Calculated properties

SnPb₄Ge₅ (R3m)
functional: HSE06
energy of formation: 0.22 eV/atom

Ru₃Si₂ (P-3m1)
functional: r²SCAN
density: 8.621 g/cm³
mean distance to the nearest neighbour: 2.421 Å
lattice constant a: 3.981 Å
lattice constant c: 5.043 Å
mean distance from the Ru site to its first shell of neighbours: 2.668 Å

Fe₆SnGe (P4/mmm), at the lattice parameters of Fe₆AlGe
functional: BEEF-vdW
density of states within about 0.2 eV of the Fermi level: 0.785 states/eV per atom
spin polarisation near the Fermi level: -54.80 %
largest spin moment on one atom: 2.205 μB

Al₂CN₂O₂ (P6₃/mmc)
functional: PBEsol
remark: doubtful: the cell is unstable against strain in DFT
elastic constant C11: 275.0 GPa
elastic constant C12: 132.6 GPa
elastic constant C13: 18.89 GPa
elastic constant C33: 28.93 GPa
elastic constant C44: -5.73 GPa

MgHf₂Zr (P4mm)
functional: PBEsol
energy of formation: 0.02 eV/atom

HfTiS₄ (P-3m1)
functional: rev-vdW-DF2
volume: 20.2 Å³/atom

MgSnSeO₆ (P312)
functional: LDA
remark: without LO-TO splitting
top optical phonon: 667 cm-1

Ti4WRu3 (P4/mmm)
functional: SevenNet-l3i5 (machine-learned potential)
bulk modulus: 221 GPa

Ag₂In₂TeS₃ (C2)
functional: r²SCAN
energy of formation: -0.52 eV/atom

Hf₂PSe₂ (R-3m)
functional: BEEF-vdW
density of states within about 0.2 eV of the Fermi level: 0.292 states/eV per atom
shear modulus (Hill average): 19.68 GPa
Young's modulus (Hill average): 48.66 GPa
elastic constant C11: 137.0 GPa
elastic constant C12: 32.08 GPa
elastic constant C13: 5.99 GPa

Ga₆N₅P (P31m)
functional: r²SCAN
theoretical band gap: 1.77 eV

Y₅LiS₈ (I-4)
functional: MACE-MPA-0 (machine-learned potential)
shear modulus (Hill average): 34.06 GPa
Young's modulus (Hill average): 88.57 GPa
elastic constant C11: 135.9 GPa
elastic constant C12: 35.61 GPa
elastic constant C13: 43.45 GPa
elastic constant C33: 149.8 GPa

LaAlSb₂S₆ (R3m)
functional: r2SCAN+D3(BJ)
theoretical smallest direct gap: 1.208 eV

Rb₄CsH₅ (R-3m)
functional: PBEsol
remark: doubtful
hole mass (harmonic mean over directions): 0.765 m_e

Nb5TaIr2 (P-4m2)
functional: r²SCAN
volume: 17.1 Å³/atom

Fe₆AlGaSi₄ (I4/mmm), ε_[001] = +3%, uniaxial
functional: rSCAN
theoretical band gap: 0.00 eV